Computed values

[linear response in r²SCAN] Th2RhAu (P21/m): e-ph coupling parameter λ from the r²SCAN meta-GGA = 0.55
[linear response in r²SCAN] AcRu2In2B (P4/mmm): e-ph coupling parameter λ from the r²SCAN meta-GGA = 0.17
[linear response in r²SCAN] Na2PdCuH6 (Fm-3m): e-ph coupling parameter λ from the r²SCAN meta-GGA = 0.46
[linear response in r²SCAN] ordered Ba0.5Sr0.5 (Pm-3m): e-ph coupling parameter λ from the r²SCAN meta-GGA = 0.23
[linear response in r²SCAN] Th2Pb (I4/mmm): e-ph coupling parameter λ from the r²SCAN meta-GGA = 0.38
[linear response in r²SCAN] PdAu2 (C2/m): e-ph coupling parameter λ from the r²SCAN meta-GGA = 0.11
[linear response in r²SCAN] CaGaSi (P-6m2): e-ph coupling parameter λ from the r²SCAN meta-GGA = 1.08
[linear response in r²SCAN] 312 MAX phase Ti3GeC2: e-ph coupling parameter λ from the r²SCAN meta-GGA = 0.27
[linear response in r²SCAN] SrAgAu4 (F-43m): e-ph coupling parameter λ from the r²SCAN meta-GGA = 0.41
[linear response in r²SCAN] CaBeSi (P-6m2): e-ph coupling parameter λ from the r²SCAN meta-GGA = 0.39